Computed values

According to r2SCAN, ScK<sub>3</sub>Ge<sub>2</sub>O<sub>7</sub> in P6<sub>3</sub>/mmc has an average Bader volume per K atom of 19.5 Å3, an average Bader volume per Sc atom of 8.4 Å3, an average Bader volume per Ge atom of 7.8 Å3 and an average Bader volume per O atom of 16.5 Å3.
According to r²SCAN+rVV10, UCu<sub>2</sub>I<sub>8</sub> in C2/m has an average Bader volume per Cu atom of 15.8 Å3, an average Bader volume per U atom of 21.8 Å3 and an average Bader volume per I atom of 46.4 Å3.
At the r2SCAN level, Mg<sub>2</sub>BaGeSi in I4mm shows an average Bader volume per Ba atom of 27.7 Å3, an average Bader volume per Mg atom of 7.6 Å3, an average Bader volume per Ge atom of 39.3 Å3 and an average Bader volume per Si atom of 39.1 Å3.
According to r2SCAN, IrRh<sub>3</sub>Nb<sub>12</sub> in Pmmm has an average Bader volume per Nb atom of 15.4 Å3, an average Bader volume per Rh atom of 21.4 Å3 and an average Bader volume per Ir atom of 23.8 Å3.
At the r²SCAN+rVV10 level, Ce<sub>2</sub>TlNa<sub>3</sub>Se<sub>6</sub> in C2/m shows an average Bader volume per Na atom of 9.7 Å3, an average Bader volume per Tl atom of 23.5 Å3, an average Bader volume per Ce atom of 20.5 Å3 and an average Bader volume per Se atom of 37.5 Å3.
At the r2SCAN level, TiGeSi in Fdd2 shows an average Bader volume per Ti atom of 10.2 Å3, an average Bader volume per Ge atom of 17.5 Å3 and an average Bader volume per Si atom of 17.0 Å3.
According to r2SCAN, AgKRbH<sub>3</sub> in P2<sub>1</sub>/m has an average Bader volume per Rb atom of 32.0 Å3, an average Bader volume per K atom of 23.1 Å3, an average Bader volume per Ag atom of 35.6 Å3 and an average Bader volume per H atom of 15.6 Å3.
At the r2SCAN level, Ni2SnP in Pnma shows an average Bader volume per Ni atom of 11.7 Å3, an average Bader volume per Sn atom of 19.8 Å3 and an average Bader volume per P atom of 14.8 Å3.
At the r2SCAN level, Cu<sub>3</sub>Pd<sub>12</sub>Cr in P4/mmm shows an average Bader volume per Cr atom of 10.5 Å3, an average Bader volume per Pd atom of 15.4 Å3 and an average Bader volume per Cu atom of 11.2 Å3.
According to r²SCAN+rVV10, NaAt·2H<sub>2</sub>O in P-1 has an average Bader volume per Na atom of 9.0 Å3, an average Bader volume per O atom of 20.3 Å3, an average Bader volume per H atom of 2.9 Å3 and an average Bader volume per At atom of 60.4 Å3.
At the r2SCAN level, CrNi14Cu in P4/mmm shows an average Bader volume per Cr atom of 9.7 Å3, an average Bader volume per Ni atom of 10.8 Å3 and an average Bader volume per Cu atom of 10.5 Å3.
At the r2SCAN level, Fe<sub>4</sub>MoHf in F-43m shows an average Bader volume per Hf atom of 13.3 Å3, an average Bader volume per Mo atom of 17.6 Å3 and an average Bader volume per Fe atom of 13.0 Å3.
At the r2SCAN level, Zn<sub>5</sub>Sr<sub>2</sub>Ge<sub>3</sub> in P4mm shows an average Bader volume per Sr atom of 18.7 Å3, an average Bader volume per Zn atom of 17.6 Å3 and an average Bader volume per Ge atom of 24.7 Å3.
According to r2SCAN, Hf<sub>3</sub>N<sub>2</sub> in R-3c has an average Bader volume per Hf atom of 15.3 Å3 and an average Bader volume per N atom of 11.6 Å3.
According to r2SCAN, Tl<sub>2</sub>AuMg<sub>3</sub>Gd<sub>3</sub> in P-62m has an average Bader volume per Gd atom of 21.0 Å3, an average Bader volume per Mg atom of 8.6 Å3, an average Bader volume per Au atom of 47.8 Å3 and an average Bader volume per Tl atom of 43.7 Å3.
At the r²SCAN+rVV10 level, Bi<sub>3</sub>ZrLa in Pbcm shows an average Bader volume per La atom of 24.7 Å3, an average Bader volume per Zr atom of 17.1 Å3 and an average Bader volume per Bi atom of 36.6 Å3.